First-principles data

According to DFT (r2SCAN), SrScAgTe3 (Cmcm) has a threshold energy for strong absorption (10 per micrometer) of 1.795 eV, a reflectance R at λ = 589 nm of 35.11 %, a real refractive index (589 nm) of 3.698, a k (589 nm) of 0.851, a real refractive index (193 nm) of 1.653 and a k (193 nm) of 2.015.

At the hybrid DFT (HSE06) level, cobalt replacing platinum in Pt2Cu3 intermetallic (C2/m, No. 12) (1 in 12) (remark: doubtful: it includes the strain energy of another functional's geometry) shows a substitution energy E_sub of -0.1 eV.